Calculated properties

With r2SCAN+rVV10, we obtain for a free-standing (111) slab of monoclinic (P21/c) HfO2 with 3 cation layers (bare) (remark: not checked against measurements) an average cation Bader charge in cation layer 1 from the surface (averaged over both surfaces) of 2.62 e and an average cation Bader charge in cation layer 2 from the surface (averaged over both surfaces) of 2.65 e.
With r2SCAN+rVV10, we obtain for a free-standing (110) slab of monoclinic (P21/c) ZrO2 with 3 cation layers (bare) (remark: not checked against measurements) an average Bader charge per cation in cation layer 1 from the higher-E_vac surface of 2.60 e, an average Bader charge per cation in cation layer 2 from the higher-E_vac surface of 2.65 e and an average Bader charge per cation in cation layer 3 from the higher-E_vac surface of 2.58 e.
Calculations on a free-standing (001) film of 8 cation layers cut from monoclinic (P21/c) Hf0.5Zr0.5O2 (Hf and Zr in alternate planes, in-plane lattice relaxed, with areas as cut, bare) with r2SCAN+rVV10 (remark: not checked against measurements) yield an average Bader charge per cation in cation layer 1 from the higher-E_vac surface of 2.60 e, an average Bader charge per cation in cation layer 2 from the higher-E_vac surface of 2.66 e, an average Bader charge per cation in cation layer 3 from the higher-E_vac surface of 2.66 e, an average Bader charge per cation in cation layer 4 from the higher-E_vac surface of 2.66 e, an average Bader charge per cation in cation layer 5 from the higher-E_vac surface of 2.66 e and an average Bader charge per cation in cation layer 6 from the higher-E_vac surface of 2.66 e.